First-principles data

Task: estimate the CCSD(T)//ωB97X-D3(BJ) result for the splitting of a free RuHF3 molecule into neutral RuF3 and H fragments (remark: not checked against measurements; a ground state's spin is unsure).
Answer: 0 K bond dissociation energy 2.32 eV